First-principles data

(100) MgZn₂S₂Se surface (Imm2, No. 44), 11.7-Å-thick slab | HSE06 hybrid DFT | ionisation energy: 6.59 eV
(112̄0) CdSnO₃ surface (R3c, No. 161), 8.3-Å-thick slab | PBEsol+D3 | ionisation energy: 6.36 eV
(001) LaSe₂ surface (P2₁/c, No. 14), 12.6-Å-thick slab | HSE06 hybrid DFT | ionisation energy: 5.23 eV
(112̄0) SrSn₂As₂ surface (R3̄m, No. 166), 6.3-Å-thick slab | r2SCAN meta-GGA | ionisation energy: 3.97 eV
ZrBrCl, neutral Va_Zr defect in a sheet, calculated in a cell of 36 atoms | HSE06 hybrid DFT (remark: doubtful: the run may have ended in a false, metastable or unconverged electronic or spin state) | ionisation energy: 4.62 eV
(112̄0) MgHfAs₂ surface (R3m, No. 160), 3.8-Å-thick slab | HSE06 hybrid DFT | ionisation energy: 5.39 eV
(112̄0) YScCSe surface (R3m, No. 160), 5.4-Å-thick slab | DFT (PBEsol) | ionisation energy: 3.55 eV
(101̄1) WN₂ surface (P6₄22, No. 181), 7.9-Å-thick slab | DFT (PBEsol) | ionisation energy: 5.55 eV
(112̄0) Na₂SrO₂ surface (P3̄m1, No. 164), 11.2-Å-thick slab | HISS+SOC | ionisation energy: 4.75 eV
CuZnGaSe3 (Cm), (010) surface, 4.0 Å film | DFT (PBEsol) | ionisation energy: 5.13 eV
(112̄0) ordered Cd₀.₆Hg₀.₄Se surface (R3m, No. 160), 8.6-Å-thick slab | HSE06 hybrid DFT | ionisation energy: 6.05 eV
(001) CsBeF₃ surface (P2₁2₁2₁, No. 19), 12.9-Å-thick slab | DFT (PBEsol) | ionisation energy: 7.16 eV
(111) CdO surface (Pm3̄n, No. 223), 7.2-Å-thick slab | r2SCAN+rVV10 | ionisation energy: 5.96 eV
CdAt₂ (P3̄m1, No. 164), 2D sheet, layer count 2 | HSE06+D3 | ionisation energy: 6.34 eV
(100) CdHg₂S₃ surface (Cmc2₁, No. 36), 6.2-Å-thick slab | HSE06 hybrid DFT | ionisation energy: 6.55 eV
hexagonal YH3O3 (P63/m), (0001) surface, 7.0 Å film | HSE06 hybrid DFT | ionisation energy: 6.59 eV
CuGeO3 (P21/c), (010) surface, 13.5 Å film | r2SCAN+D3(BJ) | ionisation energy: 6.94 eV
(110) Cd₂ZnSe₃ surface (Cmc2₁, No. 36), 12.3-Å-thick slab | HSE12 | ionisation energy: 6.55 eV
Hf₂ZrS₄Se₂ (C2, No. 5), 2D sheet, layer number N = 1 | DFT-LDA | ionisation energy: 6.23 eV
W3MoS4Te4 (Cm), sheet, 1 layer | HISS | ionisation energy: 5.53 eV
(100) Ge₂Si₅ surface (C2/m, No. 12), d_slab = 15.7 Å, hydrogen termination | r2SCAN meta-GGA | ionisation energy: 4.74 eV
(112̄0) CsIBr₂ surface (R3̄m, No. 166), 6.4-Å-thick slab | r2SCAN+SOC | ionisation energy: 6.29 eV
BaGaAlTe₄, (100)-oriented slab, roughly 8 angstroms thick, using the ordered phase's crystallographic axes, outermost tellurium atoms replaced by selenium | TASK | ionisation energy: 5.76 eV
Sr4O3F2 (C2/m), (010) surface, 7.2 Å film | DFT-LDA | ionisation energy: 3.31 eV
CaThI₆ (C2/m, No. 12), 2D sheet, layer number N = 1 | r2SCAN+D3(BJ) | ionisation energy: 6.70 eV
Ge5S2SeTe2 (Cm), (010) surface, 7.9 Å film | DFT (PBEsol) | ionisation energy: 4.81 eV
(010) CdGeN₂ surface (Pna2₁, No. 33), 10.3-Å-thick slab | HSE06 hybrid DFT | ionisation energy: 6.34 eV
(100) BaAgInP₂ surface (C2/m, No. 12), 12.9-Å-thick slab | MS-B86bl | ionisation energy: 3.37 eV
Ba2GeO2S2 (P21/m), (010) surface, 12.2 Å film | r2SCAN+D3(BJ) | ionisation energy: 5.90 eV
Li₂TeI₆ (R3̄, No. 148), 2D sheet, layer count 2 | HSE06+D3 | ionisation energy: 6.86 eV
(100) K₂CdSiTe₄ surface (I4̄2m, No. 121), 12.7-Å-thick slab | revTPSS | ionisation energy: 5.33 eV
(100) CdHg₂Se₂Te surface (Cmc2₁, No. 36), 13.2-Å-thick slab | vdW-DF2 | ionisation energy: 5.57 eV